Simulation summary

We ran HSE06 on Sb on N's site in wurtzite GaN in P63mc (charge +1, spin 1/2, about C1 symmetry, nucleus: Ga with 3 N at 1.92 to 1.94 Å and 1 Sb at 2.41 Å, 2.41 Å from the atom with the most spin) and found that its ⁶⁹Ga quadrupolar coupling constant CQ is 19.5 MHz, its asymmetry of the EFG tensor is 0.45, its Voronoi spin population of the atom is 0.017 electrons, its net s-electron spin within the atom's projector augmented-wave sphere is -0.002 electrons, its integrated p spin density inside the atomic PAW sphere is 0.004 electrons and its Nd↑ − Nd↓ in the atom's PAW sphere is 0.006 electrons.